Simulation summary

1. NaMgCuF6 (P312), neutral Cu interstitial, 27-atom cell: DFT (r2SCAN) maximum host-atom displacement Δr_max 2.043 Å
2. Ta₁₂V intermetallic (R3̄m, rhombohedral): HISS D(E) averaged from about 0.4 eV below to about 0.4 eV above E_F 0.572 states/eV per atom
3. Si₅CGe₄ (I4̄, tetragonal), neutral silicon-on-germanium antisite, relative to the pure elements, supercell of 40 atoms: hybrid DFT (HSE06) (remark: doubtful: it includes the strain energy of another functional's geometry) E_f -0.05 eV
4. boron carbide (B₁₃C₂): SCAN D(E) averaged from about 0.4 eV below to about 0.4 eV above E_F 0.221 states/eV per atom
5. Sc₂Ag₃ intermetallic (I4/mmm, tetragonal): AM05 computed bandgap energy 0.00 eV
6. SrGeN2 (I-42d), (110) surface, 8.0 Å film: hybrid DFT (HSE06) γ_surf 1.12 J/m2
7. lead zinc tin sulfide Pb₃Zn₂Sn₃S₈ (Cm, monoclinic): hybrid DFT (HSE06) computed bandgap energy 1.17 eV
8. Hf₃Fe₂Ni intermetallic (P4/mmm, tetragonal), neutral vacant hafnium site (next to 8 Fe), relative to the pure elements, supercell of 24 atoms: DFT-PBEsol E_f 3.90 eV